B20 CoGe (space group P213) was studied in MACE-MPA-0 (machine-learned potential), where its lowest ω_opt(Γ) (< 0 if imaginary) equals 127.5 cm-1.

Within PBEsol, Ta4Nb3Ti (space group P4/mmm) is found to have a lowest ω_opt(Γ) (< 0 if imaginary) of 39.52 cm-1.

Hf2 Pt1 Ta3 (space group R-3m) was studied in PET-OMAD-S (machine-learned potential), where its lowest ω_opt(Γ) (< 0 if imaginary) equals 61.67 cm-1.

Al1 Cu1 (space group Pnma) (at the lattice parameters of AuAl) was studied in PET-OMat-S (machine-learned potential), where its lowest ω_opt(Γ) (< 0 if imaginary) equals 46.37 cm-1.

alpha-WSnO4 was studied in PBEsol, where its lowest ω_opt(Γ) (< 0 if imaginary) equals 27.19 cm-1.

Within PET-OMat-S (machine-learned potential), Ca2 Mg1 N1 P1 (space group P4/mmm) is found to have a lowest ω_opt(Γ) (< 0 if imaginary) of -49.94 cm-1.

O6 Ru1 Sr1 Te1 (space group P312) (ε = -2.4% along [0001], all other strain components zero) was studied in MACE-MPA-0+D3(BJ) (machine-learned potential), where its lowest ω_opt(Γ) (< 0 if imaginary) equals 128.1 cm-1.

Pb4 S1 Se2 Te1 (space group P2/m) (+0.8% (001) biaxial strain) was studied in r2SCAN, where its lowest ω_opt(Γ) (< 0 if imaginary) equals -55.89 cm-1.